Calculated properties

## tetragonal Al₃FeMn₂ (101) surface in P4/mmm, 8.1 Å film
DFT-r2SCAN results
remark: doubtful
density of states within about 0.2 eV of the Fermi level: 0.614 states/eV per atom
spin polarisation near the Fermi level: -24.96 %
largest spin moment on one atom: 3.876 μB

## tetragonal Se₄Ti₅ in I4/m
DFT-r2SCAN results
volume: 18.2 Å³/atom

## Sc2GeTe in P63/mmc
MS-PBEl results
remark: doubtful: it includes the strain energy of another functional's geometry
formation energy: -1.09 eV/atom

## BaAlAsPO8 in P3m1
LAK results
remark: doubtful: it includes the strain energy of another functional's geometry
formation energy: -2.44 eV/atom